DFT results

| Formula | Space group | Case | Theory | Result |
|---|---|---|---|---|
| TiNb3C2P2 | P3m1 | - | GGA-PBEsol | minimum optical phonon frequency ω_min at the Γ point (imaginary modes negative) 134.5 cm^-1 |
| Mg2Cd3Se2Te3 | Imm2 | (010) surface, 6.7 Å film | r²SCAN | CBM depth below vacuum 3.81 eV |
| LaPd4Ga | Cmmm | In substitutional on Ga, 1-in-6 replacement | GGA-PBEsol | energy of substitution 0.60 eV |
| Lu2GeTe | I-42d | - | r²SCAN | ΔHf -0.72 eV per atom |